Computed values

DFT-PBEsol predicts that Cu3In2 intermetallic (P-3m1) has a lowest optical-branch frequency at the BZ center (negative for an imaginary mode) of 82.32 cm⁻¹. Stillinger-Weber (force field) gives Zn4CdSe4Te (I-4m2) a lowest optical-branch frequency at the BZ center (negative for an imaginary mode) of 50.21 cm⁻¹. DFT-PBEsol gives KPdH (Cmcm) a lowest optical-branch frequency at the BZ center (negative for an imaginary mode) of 45.77 cm⁻¹. DFT-PBEsol predicts that Zn3Hg2Se4Te (R3m) has a lowest optical-branch frequency at the BZ center (negative for an imaginary mode) of 19.34 cm⁻¹.